Computed values

With r²SCAN, we obtain for tetragonal In2LaZn2 (space group I4/mmm) a hyperbolic window width of 0.00 eV and an absorptive part ε2 of the interband dielectric function averaged from 800 to 2500 nm of 31.
With r²SCAN, we obtain for Mn3Rh (space group I4/mmm) (remark: metallic, and in good metals electrons carry most of the heat) a B/G ratio of 1.66, a longitudinal wave velocity of 5.25 km s⁻¹, a S-wave velocity VS of 3.03 km s⁻¹, an average sound speed v_avg of 3.37 km s⁻¹, a Debye temperature θD of 415 K and a glass limit of κ_lat of 1.1 W/mK.
Calculations on tetragonal Ca2Cu4GeSb3 (space group P-4m2) with r²SCAN yield an unscreened free-carrier plasma energy ħω_p of 3.37 eV, an unscreened plasma energy (minimum over polarisation directions) of 2.20 eV, a lowest plasmon excitation energy of 14.17 eV, an opaque-surface solar absorptance α_sol of 47 %, a T_lum (film thickness 10 nm) of 32 % and a hyperbolic window width of 0.50 eV.
With r²SCAN, we obtain for orthorhombic Mo2PtRh5 (space group Amm2) a resistivity–mean free path product along the worst axis of 10.9 ×10⁻¹⁶ Ω m².
Calculations on tetragonal Ni6PdPt2 (space group P42/mnm) with r²SCAN yield a saturation magnetisation μ_0M_s of 0.62 T and a spin polarization at EF of -67 %.
With r²SCAN+rVV10 shifted to the HSE06 gap, we obtain for trigonal AsBaCd2P (space group P3m1) a refractive index for 589 nm light polarised normal to the c axis of 3.92 and a real part of the refractive index for E ∥ c at 589 nm of 3.85.
With r²SCAN+U, we obtain for monoclinic Co3O8Yb2 (space group C2) a mean Bader effective charge QB of Yb of 2.18 e, a mean Bader effective charge QB of Co of 1.57 e and a mean Bader effective charge QB of O of -1.13 e.
Calculations on trigonal Cl6CrNi (space group P-31m) with r²SCAN+U+rVV10 yield a 3d-projected electron count per Ni site in the occupied bands of 8.3, a centre of gravity of the occupied Ni 3d states with respect to the Fermi energy of -3.44 eV, a 3d-projected electron count per Cr site in the occupied bands of 4.5, a centre of gravity of the occupied Cr 3d states with respect to the Fermi energy of -2.35 eV, a 3p-projected electron count per Cl site in the occupied bands of 5.4 and a centre of gravity of the occupied Cl 3p states with respect to the Fermi energy of -2.10 eV.
Calculations on rhombohedral Np3Rb4S8Y (space group R-3m) with r²SCAN+rVV10 shifted to the HSE06 gap yield a refractive index for 589 nm light polarised normal to the c axis of 2.76 and a real part of the refractive index for E ∥ c at 589 nm of 2.24.
With r²SCAN+rVV10, we obtain for RbCrP2SeS6 (space group C2) an energy separation to the next valence band of the same spin of 0.05 eV.
Calculations on SrRhPdGe2 (space group I-4m2) with r²SCAN yield a principal EFG component Vzz at the Sr site of -2.91 ×10²¹ V/m², an electric field gradient asymmetry η at the strontium nucleus of 0.00, an absolute value of the nuclear quadrupole coupling constant of strontium of 21.4 MHz, a highest Sr NQR frequency of 3.57 MHz, a principal EFG component Vzz at the Rh site of -3.87 ×10²¹ V/m² and an electric field gradient asymmetry η at the rhodium nucleus of 0.00.
With r²SCAN+U, we obtain for monoclinic CoLi2MnO8P2 (space group P21/m) an E_above_hull of 2 meV/atom and a volumetric mass density of 3.61 g/cm^3.
With r²SCAN+rVV10, we obtain for rhombohedral AgK3S8U3 (space group R-3m) a net spin moment of 0.40 μ_B/atom.
With r²SCAN+U+rVV10, we obtain for triclinic C2H14F4N2O2V (space group P-1) a shortest H–O distance of 0.98 angstrom, a shortest N–H distance of 1.03 angstrom, a shortest H–C distance of 1.09 angstrom, a shortest V–O distance of 1.61 angstrom and a shortest H–F distance of 1.65 angstrom.
With r²SCAN, we obtain for orthorhombic Cd2Cs (space group Imma) a plasma frequency of 2.78 eV, a root-mean-square Fermi velocity of 4.10 ×10⁵ m/s, an electrical resistivity times electron MFP of 29.4 ×10⁻¹⁶ Ω m², a lowest free-carrier plasma energy of 2.43 eV, a Drude plasma energy (maximum over directions) of 3.33 eV and a ρλ along the most favorable axis of 22.5 ×10⁻¹⁶ Ω m².
With r²SCAN, we obtain for tetragonal GeRh5Sn (space group P4/mmm) a 4s-projected electron count per Ge site in the occupied bands of 1.3, a centre of gravity of the occupied Ge 4s states with respect to the Fermi energy of -9.67 eV, a 4p-projected electron count per Ge site in the occupied bands of 2.7 and a centre of gravity of the occupied Ge 4p states with respect to the Fermi energy of -4.16 eV.